DFT results

rev-vdW-DF2//r2SCAN+rVV10 gives the reaction O-SiMe3* + H → O-SiMe2(CH2)* + H2 (hydrogen abstraction by a radical; following O-H* + SiMe3(NMe2) → O-SiMe3* + HNMe2; the grafted Si is bonded to one O of the surface) on OH-terminated α-cristobalite SiO₂(101), 4.9 single SiOH/nm² (1.63 nm² simulation cell) (remark: not checked against measurements) an Ea from the adsorbed state of 0.16 eV, a transition-state energy relative to the separated reactants of 0.13 eV, an Ea,rev (from adsorbed products) of 0.38 eV and an overall activation energy, largest rise from any state to a later one, with desorption included of 0.16 eV.
HSE06-D3(BJ)//r2SCAN+rVV10 gives the reaction Si-H* + MoO2Cl2 → Si-(MoO2Cl2·H)* on OH/H-terminated Si(100)-(2×1) (one of each per dimer, all OH on the same side of the dimer row) (1.18 nm² periodic slab model) (remark: r2SCAN+rVV10 missed its lab check on barriers) an activation barrier relative to the adsorbed state of 1.10 eV and a transition-state energy relative to the separated reactants of 0.06 eV.